| Compound | Symmetry | Case | Functional | Remark | Result |
|---|---|---|---|---|---|
| Er$_2$HfS$_5$ | Pnma | substitutional cobalt on the hafnium site, in the growth limit that most favours this defect | r2SCAN with HSE06 band edges | - | formation energy E$_f$ of the defect with charge +1 for a Fermi level at the top of the valence band 1.83 eV; formation energy E$_f$ of the defect with charge 0 for a Fermi level at the top of the valence band 1.71 eV; formation energy E$_f$ of the defect with charge -1 for a Fermi level at the top of the valence band 2.53 eV; formation energy E$_f$ of the defect with charge -2 for a Fermi level at the top of the valence band 4.06 eV |
| Mg$_2$HfO$_4$ | C2/m | native oxygen interstitial | HSE06 | - | donor level (+/0) above E$_v$ 1.13 eV; donor level (+/0) below E$_c$ 4.35 eV; transition level (0/2−) above E$_v$ 2.54 eV; transition level (0/2−) below E$_c$ 2.95 eV |
| InSe | C2/m | - | r2SCAN+rVV10 | - | E$_{vac}$ − E$_{CBM}$ (monolayer) 3.61 eV; layer thickness d (between outermost atomic centres) 3.38 Å; bulk interlayer spacing 4.42 Å; distance of closest approach between atoms of different layers 3.47 Å |
| Ga2O3 | - | N migration by the vacancy mechanism, β-phase, on O's site, paired with a vacancy of O, charge -1 | RPA+ on HSE06's orbitals | The program warned of gap_may_close; this method missed its lab check | migration energy E$_m$ parallel to [0 1 0] 4.10 eV |